Computed values

Calculations on the reaction SiH2Cl2(g) → SiH2Cl* + Cl* (dissociative adsorption) at the two atoms of one dimer (bare Si and bare Si) on otherwise H-saturated Si(001)(2×1) (2.36 nm² cell) with rev-vdW-DF2//r2SCAN+rVV10 (remark: not checked against measurements) yield an adsorption energy before reaction, E(adsorbed) − E(separated) of -0.40 eV and an E_rxn (product vs. separated reactants) of -2.25 eV.

Calculations on the ligand transfer O* + Hhfac → O-H* + hfac*, which hands hfac to a top Hf atom (originally bonded to 6 O) on bare m-HfO2(-111) surface (1.31 nm² cell) with RPBE//r2SCAN+rVV10 (remark: not checked against measurements) yield an E_ads of the reactant prior to reaction (more negative = stronger binding) of 0.66 eV, a product energy with respect to the separated reactants of -0.36 eV and a reaction energy (from the separated reactants to the product, in the surface's lowest form found) of -0.86 eV.

With RPBE//r2SCAN+rVV10, we obtain for the etch step (*Ge)3GeH + H2(g) → (*Ge)2GeH2 + *GeH (H2 breaking the Ge-Ge back bond) on Ge(111) surface with each topmost Ge atom bonded to one H atom (1.25 nm² cell) (remark: not checked against measurements) an E_ads = E(surface + reactant) − E(surface) − E(reactant) of 0.02 eV and an energy of reaction (infinitely separated reactants to product) of 1.34 eV.

With r2SCAN+rVV10, we obtain for the reaction O-H* + Hf(NMe2)4 → O-Hf(NMe2)3* + HNMe2 (first ligand exchange) on β-Si3N4(0001) terminated with 6.0 OH and 6.0 NH groups per nm² (1.50 nm² cell) (remark: not checked against measurements) an adsorption energy before reaction, E(adsorbed) − E(separated) of -0.90 eV, an energy of reaction between isolated reactants and isolated products of -1.56 eV, a reaction energy from separated reactants to adsorbed products, before desorption of -2.01 eV and a product desorption energy of 0.45 eV.

Calculations on the reaction N-AlMe(OiPr)* + N → N-Al(OiPr)(CH2)* + NH (hydrogen abstraction by a radical; following N-H* + AlMe2(OiPr) → N-AlMe(OiPr)* + CH4; the grafted Al is bonded to one N and one NH2 of the surface) on (10-10) surface of AlN with one NH2 group on each outermost aluminum atom and one hydrogen atom on each outermost nitrogen atom (0.93 nm² cell) with RPBE//r2SCAN+rVV10 (remark: not checked against measurements; no other adsorption site was searched) yield an E(pre-reaction complex) − E(surface) − E(gas-phase reactant) of 0.04 eV.

Calculations on the etch step (*O)2HfF2 + HF(g) → (*O)HfF3 + *OH (HF breaking the Hf-O back bond; once the site has reacted with 1 HF; Hf in place of the reacting Si atom; the site also has a dative bond to *OH) on α-cristobalite SiO2(101) at a single-silanol coverage of 4.9 groups/nm² (1.63 nm² cell) with HSE06-D3(BJ)//r2SCAN+rVV10 (remark: not checked against measurements) yield an E_ads = E(surface + reactant) − E(surface) − E(reactant) of -0.58 eV and an energy of reaction (infinitely separated reactants to product) of -0.44 eV.

Calculations on the reaction O-AlCl2* + H2O → O-AlCl(OH)* + HCl (co-reactant's ligand exchange; following O-H* + AlCl3 → O-AlCl2* + HCl; the grafted Al is bonded to one O and two OH of the surface) on hydroxylated α-Al2O3(0001), with 15.3 bridging OH per nm² (1.37 nm² cell) with RPBE//r2SCAN+rVV10 (remark: not checked against measurements) yield an adsorption energy before reaction, E(adsorbed) − E(separated) of -0.15 eV and an energy of reaction between isolated reactants and isolated products of 0.21 eV.

Calculations on the reaction SiH3Cl(g) → SiH3* + Cl* (dissociative adsorption; SiH3 goes to the C atom and Cl to the Si atom) at an atom of a step's edge and the lower terrace's nearest (bare C and bare Si) on otherwise H-covered 4H-SiC(0001) with bilayer steps (2.62 nm² cell) with HSE06-D3(BJ)//r2SCAN+rVV10 (remark: not checked against measurements) yield an adsorption energy before reaction, E(adsorbed) − E(separated) of -0.42 eV and an E_rxn (product vs. separated reactants) of -3.46 eV.

Calculations on the reaction B2H6(g) → BH3* + BH3(g) (dissociative adsorption; one BH3 stays on the Ge atom) at the two atoms of one dimer (bare Ge and bare Si) on otherwise H-covered Ge(001)-2×1 (2.56 nm² cell) with RPBE//r2SCAN+rVV10 (remark: not checked against measurements) yield an adsorption energy before reaction, E(adsorbed) − E(separated) of 0.11 eV and an energy of reaction between isolated reactants and isolated products of 0.63 eV.